Computed values

When incoming H atom adsorbed on Ru(0001) with 5.9 NH per nm² already on the surface (1.02 nm² surface supercell) is calculated with rev-vdW-DF2, the q_ads (Bader) is -0.26 e, the work function shift upon adsorption is 0.03 eV and the ω_max of the adsorbate (harmonic) is 1177 1/cm.
We ran rev-vdW-DF2 on NH3 on (CH3)3CN-precovered Mo(110) (2.9 (CH3)3CN/nm²) (1.75 nm² surface supercell) and found that its q_ads (Bader) is 0.05 e, its work function shift upon adsorption is -0.25 eV and its ω_max of the adsorbate (harmonic) is 3435 1/cm.